Simulation summary

| compound | case | functional | remark | result |
|---|---|---|---|---|
| elementary step CCHCHCCCH2CC* + O* → CCHCHCCCHCC* + OH* on Ir(211) | - | harmonic transition-state theory on r2SCAN+rVV10//rev-vdW-DF2 | the same calculation in rev-vdW-DF2 missed its lab check on barriers | log10 of the forward reaction rate per site in s⁻¹ at unit coverages and 200 °C -5.2; log10 of the forward reaction rate per site in s⁻¹ at unit coverages and 300 °C -2.2; log10 of the forward reaction rate per site in s⁻¹ at unit coverages and 400 °C 0.0; common logarithm of the rate constant of the back reaction in s⁻¹ per site, at 300 °C and unit coverages -0.4 |
| reaction Ru(C2H5)Cp(CO)2* → Ru(C2H5)Cp(CO)* + CO* on Ru(0001) precovered with 10.1 H per nm² | in-plane cell area 1.59 nm² | harmonic transition-state theory on r2SCAN+rVV10//rev-vdW-DF2 | the same calculation in rev-vdW-DF2 missed its lab check on clean surfaces' barriers; the search may have missed a lower arrangement of the layer; may be too fast, as any rise to the separated fragments isn't counted | log10 k_fwd (s⁻¹) at 200 °C 10.9; log10 k_fwd (s⁻¹) at 300 °C 11.2; log10 k_fwd (s⁻¹) at 400 °C 11.4; log10(reaction probability per collision from the gas) at 300 °C, site blocking by the layer ignored 0.0 |
| TaNI2* decomposition to TaI2* + N* on the N termination of ε-TaN(10-11) | - | harmonic transition-state theory on RPBE//rev-vdW-DF2 | - | log10 k_fwd (s⁻¹) at 200 °C -4.9; log10 k_fwd (s⁻¹) at 300 °C -1.8; log10 k_fwd (s⁻¹) at 400 °C 0.4; common logarithm of the rate constant of the back reaction in s⁻¹ per site, at 300 °C and unit coverages 8.4 |
| reaction CH3NH2* → CH3* + NH2* on Si-terminated IrSi(011) (axes b < a < c) | - | harmonic transition-state theory on r2SCAN+rVV10//rev-vdW-DF2 | the same calculation in rev-vdW-DF2 missed its lab check on barriers | log10 k_fwd (s⁻¹) at 200 °C -6.7; log10 k_fwd (s⁻¹) at 300 °C -3.2; log10 k_fwd (s⁻¹) at 400 °C -0.7; common logarithm of the rate constant of the back reaction in s⁻¹ per site, at 300 °C and unit coverages -12.0; common logarithm of the reaction probability per molecule striking the surface from the gas at 300 °C -4.7 |